C4H6LiN3O6 (P-1) / r²SCAN+rVV10 / energy above hull 149 meV/atom / cohesive energy 4.74 eV/atom / density 1.89 g/cm³